DFT results

* VPt₄SSe₉ [P3m1], Sb-on-Se substitution (Sb_Se) (site 8 of 9), 1-in-27 replacement: r2SCAN+D3(BJ) (remark: doubtful: the cells may differ in a second way, such as a distortion that only some of them made, so their differences needn't come from the stated change) substitution energy E_sub 0.49 eV
* Cd₂Hg₂S₃Te [Pm], Cu-on-Hg substitution (Cu_Hg) (next to 3 S and 1 Te), 1-in-8 replacement: hybrid DFT (HSE06) (remark: doubtful: it includes the strain energy of another functional's geometry) substitution energy E_sub 0.58 eV
* In₃BN₄ [P6₃mc], P-on-N substitution (P_N) (site 1 of 2), 1-in-16 replacement: hybrid DFT (HSE06) substitution energy E_sub 1.01 eV
* Ba3V2O8 [R-3m], Cr substituting for V, 1 in 4: hybrid DFT (HSE06) (remark: doubtful: it includes the strain energy of another functional's geometry) substitution energy E_sub 3.85 eV
* CdHg₂SSe₂ [Cm], Cl-on-S substitution (Cl_S), 1-in-6 replacement: r2SCAN+D4 (remark: doubtful: it includes the strain energy of another functional's geometry) substitution energy E_sub -0.11 eV
* MgGa [Cmcm], Pb substituting for Mg, 1 in 12: vdW-DF-cx (remark: doubtful: it includes the strain energy of another functional's geometry) substitution energy E_sub 0.81 eV
* Rh₂PtAl [I4̄m2], In-on-Al substitution (In_Al), 1-in-8 replacement: r2SCAN+rVV10 substitution energy E_sub 1.14 eV
* Zn₂PBr [P4̄m2], S-on-Br substitution (S_Br), 1-in-8 replacement: hybrid DFT (HSE06) (remark: doubtful: it includes the strain energy of another functional's geometry) substitution energy E_sub 1.24 eV